Computed values

Crystal, System, Functional, Central atom–ligand distance d(Y–O) [angstrom], Smallest ∠(O–Y–O) [deg], Widest O–Y–O angle [deg]
gaseous Y(OEt)3, name: triethoxoyttrium, ωB97X-D3(BJ), 2.038, 119, 120